DFT results

At the transition-state theory on HSE06-D3(BJ)//r2SCAN+rVV10 level, the reaction O-H* + GaCl3 → O-GaCl2* + HCl at a full inhibitor layer of (dimethylamino)trimethylsilane (bound by SiMe3(NMe2) + H* → SiC3H9* + C2H7N; 2.8 per nm²) on amorphous SiO2 with 4.1 OH per 100 Å² of surface (1.45 nm² cell, gas at 10 Pa) (remark: not checked against measurements; includes a rearrangement of the surface; one patch of a glass that a learned potential made; the slab has a lower form; with estimated vibrations) shows an Arrhenius parameter Ea for the rate constant from the adsorbed state at 250 °C of 1.03 eV, a log10[k(250 °C)/s⁻¹] for the adsorbed precursor state reacting of 3.2, a log10 of the back-reaction rate constant in s⁻¹ at 250 °C of 11.1 and a log10 of the reaction probability per surface collision at 250 °C of -7.3.